hexagonal Ga6FeGe2 [P-62m]
functional: r²SCAN
mass per unit volume: 6.85 g/cm3
decomposition energy (negative if stable): 183 meV per atom
atomisation energy per atom: 3.14 eV per atom
total DOS at the Fermi energy: 0.26 per eV per atom